Simulation summary

## Ge(100)-(2×1), with one H on each dimer atom, surface Ge atom (bonded to H and 2 Ge, and to Ga of the adsorbate; 0.2 Å above the adsorbate-free surface's top heavy atom) beside reacted GaMe3 (split into C2H6Ga (on Ge) and CH3 (on Ge)), coverage 0.78 per nm²
r2SCAN ΔSCF on r2SCAN+rVV10 geometries results
remark: its lab check passed, but had no case like this; a 3p hole stands in for the 3d one; other products may be lower
Ge 3d5/2 binding energy (referenced to the vacuum level of the adsorbate-free surface, calibrated to one measured line): 33.62 eV
Ge 3d5/2 relative binding energy (substrate line set to zero): -0.03 eV
Ge 3d5/2 initial-state shift vs. the substrate line: -0.31 eV
ΔBE_final(Ge 3d5/2) vs. substrate peak: 0.28 eV